Computed values

When Ba3Mn2Ni4As6 [Fmmm] is calculated with DFT (r2SCAN), the net moment is 0.00 μB per atom.
We ran HSEsol on NaAgSnSe2 [P21/m] and found that its net moment is 0.00 μB per atom.
We ran DFT (PBE) on LiVO(O₂)₂ [Imm2] and found that its net moment is 0.00 μB per atom.
When Pt₂SiS₆ [P3̄1m] is calculated with HSE06+D3, the net moment is 0.00 μB per atom.
When Y3O4Cl [Cmcm] is calculated with hybrid DFT (HSE06), the net moment is 0.00 μB per atom.
We ran DFT (r2SCAN) on AlF3 [Cmmm] and found that its net moment is 0.00 μB per atom.
When Rb2TiO3 [Cmce] is calculated with DFT (r2SCAN), the net moment is 0.00 μB per atom.
We ran DFT (PBE) on SrSi(BO3)2 [R-3] and found that its net moment is 0.00 μB per atom.
When OsIr4Cu3 [P-6m2] is calculated with DFT (r2SCAN), the net moment is 0.00 μB per atom.
When Sc₂Pd [P6̄2m] is calculated with DFT (PBE), the net moment is 0.00 μB per atom.
We ran hybrid DFT (HSE06) on thallium monofluoride [Pbcm] and found that its net moment is 0.00 μB per atom.
We ran DFT (r2SCAN) on BaLa₂O₄ [P6₃/mmc] and found that its net moment is 0.00 μB per atom.
When ScC2O4Cl3 [C2/m] is calculated with r2SCAN+rVV10, the net moment is 0.00 μB per atom.
We ran DFT (r2SCAN) on KIrO3 [Cmcm] and found that its net moment is 0.00 μB per atom.
We ran DFT (r2SCAN) on U₃O₆F [C2/m] and found that its net moment is 0.00 μB per atom.
When Tl₄BiO₂F₃ [P4/nmm] is calculated with r2SCAN+rVV10, the net moment is 0.00 μB per atom.
We ran DFT (PBE) on Tm2Zr3Pd10Sn5 [R-3m] (remark: 4f moments left out) and found that its net moment is 0.00 μB per atom.
We ran hybrid DFT (HSE06) on CaAl₂ThO₆ [Pmma] and found that its net moment is 0.00 μB per atom.
When Li₃MgZn₄ [I4̄2d] is calculated with DFT (r2SCAN), the net moment is 0.00 μB per atom.
When ZnTlAs [P6₃/mmc] is calculated with r2SCAN+rVV10, the net moment is 0.00 μB per atom.
We ran rev-vdW-DF2 on gamma-GaSe [R3m] and found that its net moment is 0.00 μB per atom.
When Sr2PaN2 [P-3m1] is calculated with vdW-DF-cx, the net moment is 0.00 μB per atom.
When P₂H₄S₂ [C2/c] is calculated with r2SCAN+D4, the net moment is 0.00 μB per atom.
When LiMn₄AsTe₃ [P222₁] is calculated with r2SCAN+rVV10, the net moment is 0.00 μB per atom.
When BaGa₂Ge₂ [Cmcm] is calculated with DFT (r2SCAN), the net moment is 0.00 μB per atom.
When Sr₂ZrTiSe₆ [P2₁/m] is calculated with r2SCAN+D3, the net moment is 0.00 μB per atom.
We ran DFT (PBE) on CaCoRu₂B₂ [Cmmm] and found that its net moment is 0.00 μB per atom.
We ran DFT (r2SCAN) on Ba2P2S6 [P21/c] and found that its net moment is 0.00 μB per atom.
We ran DFT (r2SCAN) on Sr(BF₄)F [P2₁] and found that its net moment is 0.00 μB per atom.
When Ba₂AuO₂Cl [R3̄m] is calculated with r2SCAN+rVV10, the net moment is 0.00 μB per atom.
When Lu₃CuBS₆Cl [P6₃mc] is calculated with r2SCANh, the net moment is 0.00 μB per atom.
When CaTh₂I₆ [P3̄m1] is calculated with r2SCAN+rVV10, the net moment is 0.00 μB per atom.